When orthorhombic Co3Fe2MnNi2 (#65) is calculated with GGA-PBEsol (remark: not the ground state), the density is 9.133 g/cm³, the mean distance to the nearest neighbour is 2.447 Å, the lattice constant a is 6.969 Å, the lattice constant b is 6.981 Å, the lattice constant c is 3.444 Å and the mean distance from the Mn site to its 12 nearest neighbours is 2.459 Å.
We ran SevenNet-0 (machine-learned potential) on hexagonal In2Ir3Sr (#191) and found that its shear modulus (Hill average) is 31.64 GPa, its Young's modulus (Hill average) is 87.16 GPa, its elastic constant C11 is 142.0 GPa, its elastic constant C12 is 81.44 GPa, its elastic constant C13 is 107.4 GPa and its elastic constant C33 is 252.3 GPa.
When Ta2MnRu3 (P4/mmm) is calculated with PET-OMat-S (machine-learned potential), the elastic constant C44 is 88.82 GPa, the Poisson's ratio (Hill average) is 0.320, the longitudinal speed of sound in a polycrystal is 5.072 km/s, the transverse speed of sound in a polycrystal is 2.612 km/s and the elastic Debye temperature is 349.9 K.
We ran r²SCAN on Pb2OSe (P4/nmm) (remark: doubtful) and found that its electron effective mass is 0.24 electron masses.